Within DFT-r2SCAN, Mn3 Mo1 N1 in #221 is found to have a volume of 12 Å³/atom. B1 F10 P1 Pb1 in #1 was studied in r²SCAN+rVV10, where its volume equals 12 Å³/atom.